Calculated properties

Within HSE06 on r2SCAN+rVV10 geometries, a slab model of the monoclinic Hf0.5Zr0.5O2 (-111) surface (P21/c, free-standing, 2 cation layers) (layered order with Hf and Zr each on every other plane, no surface passivation) (remark: not checked against measurements; the k-mesh can miss a band edge) is found to have an ionisation energy I measured to the upper of the slab's two vacuum levels of 7.51 eV, an ionisation energy I measured to the lower of the slab's two vacuum levels of 7.45 eV, a depth of the conduction band minimum below the higher of the two surface vacuum levels of 2.15 eV, an electron affinity relative to the lower of the film's two vacuum levels of 2.09 eV and a calculated band gap E_g (counting any surface states) of 5.35 eV. an isolated slab with 8 metal-atom layers built from bulk antipolar Pbca HfO2 in the (001) orientation (indices in the a, b, c = 10.0, 5.2, 5.0 Å setting, adsorbate-free) was studied in r2SCAN+rVV10 (remark: the same calculation in HSE06 missed its lab check; the k-mesh can miss a band edge), where its ionisation energy I from bulk E_v (mean of top and bottom faces) equals 7.88 eV. Within one-shot HSE06 on r2SCAN+rVV10 orbitals and geometries, a free-standing (111) film of 2 cation layers cut from polar orthorhombic (Pca21) ZrO2 (polar axis c, with 4 H2O taken up on each face and 1 × (H⁺ taken off on the positive face and H⁺ added on the negative face) per 46 Å² cell) (remark: this method missed its lab check; some molecules are loosely bound and turn easily; sensitive to the arrangement of H; the k-mesh can miss a band edge) is found to have a bulk-referenced IP on the positive side of the polarization of 6.94 eV and a bulk-based ionization potential (IP) of the negative polar face of 6.29 eV.